When CrFe$_3$Co$_4$ intermetallic (Fmm2) is calculated with PBEsol, the mass density is 9.336 g/cc, the nearest-neighbor distance averaged over all atoms is 2.404 Å, the lattice parameter a is 4.868 Å, the unit-cell parameter b is 7.810 Å, the cell length c is 8.519 Å and the average nearest-neighbor distance around Cr (CN = 12) is 2.430 Å.

We ran r2SCAN on ZrTaNb$_9$ intermetallic (Cm) and found that its mass density is 9.107 g/cc, its nearest-neighbor distance averaged over all atoms is 2.802 Å, its lattice parameter a is 13.57 Å, its unit-cell parameter b is 4.745 Å, its cell length c is 7.179 Å and its β (conventional cell) is 119.1 °.

We ran r2SCAN on Ti$_5$N (titanium nitride) (C2/c) and found that its mass density is 4.662 g/cc, its nearest-neighbor distance averaged over all atoms is 2.063 Å, its lattice parameter a is 9.952 Å, its unit-cell parameter b is 5.126 Å, its cell length c is 7.581 Å and its β (conventional cell) is 111.0 °.

When Zr$_2$Ir$_2$FeCo intermetallic (C2/m) is calculated with r2SCAN, the mass density is 12.00 g/cc, the nearest-neighbor distance averaged over all atoms is 2.618 Å, the average nearest-neighbor distance around Co (CN = 6) is 2.527 Å and the average nearest-neighbor distance around Fe (CN = 6) is 2.505 Å.

When Li4Sc3InTe8 (C2/m) is calculated with HSE06, the mass density is 5.226 g/cc, the nearest-neighbor distance averaged over all atoms is 2.910 Å, the lattice parameter a is 13.65 Å, the unit-cell parameter b is 8.375 Å, the cell length c is 9.902 Å and the β (conventional cell) is 133.2 °.

We ran r2SCAN on Au4Cu2Li2Zn (C2/m) and found that its mass density is 12.38 g/cc, its nearest-neighbor distance averaged over all atoms is 2.637 Å, its lattice parameter a is 11.82 Å, its unit-cell parameter b is 3.917 Å, its cell length c is 6.101 Å and its β (conventional cell) is 109.2 °.

We ran r2SCAN on Ni$_8$CuAg$_5$ intermetallic (Amm2) and found that its mass density is 9.757 g/cc, its nearest-neighbor distance averaged over all atoms is 2.496 Å, its lattice parameter a is 3.791 Å, its unit-cell parameter b is 3.791 Å, its cell length c is 25.40 Å and its average nearest-neighbor distance around Cu (CN = 12) is 2.722 Å.

We ran r2SCAN on CoPdPt$_2$Se$_6$ (cobalt palladium platinum selenide) (R$\bar{3}$) and found that its mass density is 8.395 g/cc, its nearest-neighbor distance averaged over all atoms is 2.457 Å, its lattice parameter a is 6.357 Å, its cell length c is 17.45 Å, its average nearest-neighbor distance around Pd (CN = 7) is 2.712 Å and its average nearest-neighbor distance around Pt (CN = 7) is 2.594 Å.

We ran HSE06 on Cu2 O2 S1 Se1 Y2 (Imma) and found that its mass density is 5.854 g/cc, its nearest-neighbor distance averaged over all atoms is 2.332 Å, its lattice parameter a is 5.435 Å, its unit-cell parameter b is 5.450 Å, its cell length c is 17.16 Å and its average nearest-neighbor distance around Se (CN = 4) is 2.508 Å.

When Rh$_8$CoNi intermetallic (P2/m) is calculated with PBEsol, the mass density is 12.02 g/cc, the nearest-neighbor distance averaged over all atoms is 2.590 Å, the lattice parameter a is 4.596 Å, the unit-cell parameter b is 2.649 Å, the cell length c is 10.79 Å and the β (conventional cell) is 98.21 °.

When In3AlSbAs3 (Amm2) is calculated with r2SCAN, the mass density is 5.207 g/cc, the nearest-neighbor distance averaged over all atoms is 2.576 Å, the lattice parameter a is 4.342 Å, the unit-cell parameter b is 8.638 Å, the cell length c is 12.21 Å and the average nearest-neighbor distance around Sb (CN = 4) is 2.727 Å.

We ran r2SCAN on Ba2TiRuO6 (Fm-3m) and found that its mass density is 6.755 g/cc, its nearest-neighbor distance averaged over all atoms is 2.157 Å, its lattice parameter a is 7.994 Å and its average nearest-neighbor distance around Ba (CN = 12) is 2.826 Å.